Computed values

According to DFT-r2SCAN, orthorhombic Sc2Pd5Sn in Pbam has an E_form of -0.83 eV per atom.
At the DFT-r2SCAN level, monoclinic Hf4Nb2C3P3 in C2/c shows an average Bader volume per Hf atom of 11.9 Å^3, an average Bader volume per Nb atom of 12.7 Å^3, an average Bader volume per C atom of 13.7 Å^3 and an average Bader volume per P atom of 20.3 Å^3.
According to DFT-r2SCAN, rhombohedral La2Ni3Rh in R-3m has an optical reflectivity R at 450 nm of 56 %, an optical reflectivity R at 550 nm of 52 %, an optical reflectivity R at 633 nm of 52 % and an optical reflectivity R at 650 nm of 54 %.
At the DFT-r2SCAN level, trigonal RbPtAtO6 in P312 shows a V/N of 17.6 Å³ per atom.
According to DFT-r2SCAN, tetragonal HfTi5Zn4 in P4/mmm has a Hf-5d N(E_F) per eV per Hf atom of 0.53, a Ti-3d N(E_F) per eV per Ti atom of 0.84 and a Zn-3d N(E_F) per eV per Zn atom of 0.009.
At the DFT-r2SCAN level, tetragonal SrLaAg2 in P4/mmm shows an unscreened free-carrier plasma energy ħω_p of 4.26 eV, a smallest principal value of unscreened ħω_p of 3.58 eV, a lowest volume plasmon energy E_p of 10.50 eV, a plasmonic quality factor −ε_1/ε_2 at 633 nm of 0.43, an opaque-surface solar absorptance α_sol of 42 % and a daylight transmittance of a 10 nm film of 46 %.
At the r2SCAN+rVV10 shifted to the HSE06 gap level, Rb4AgAuSb2 in C2/m shows a calculated absorption onset relative to the band gap of 0.50 eV, an E_onset (direct absorption, α = 10/μm) of 2.38 eV, an α_dir(589 nm) of 0.54 per μm and an ideal PCE at 0.5 μm absorber thickness (direct transitions only) of 18.2 %.
At the DFT-r2SCAN level, monoclinic Sr2DyRuO6 in P2_1/c shows an absolute value of the nuclear quadrupole coupling constant of ruthenium of 5.72 MHz and a highest Ru NQR frequency of 1.54 MHz.